Computed values

According to MS2, tetragonal cesium superoxide has a spin moment of O of 0.32 μB.